Calculated properties

Compound	Symmetry	Theory	Result
Y2Au3Zn4Ga	P-4m2	DFT (r2SCAN)	interband ε2 (3 eV) 10; interband ε2 (5 eV) 7.0
CaTaNbO6	No. 163	DFT (r2SCAN)	computed least direct gap 4.31 eV; computed band gap with spin-orbit coupling 4.31 eV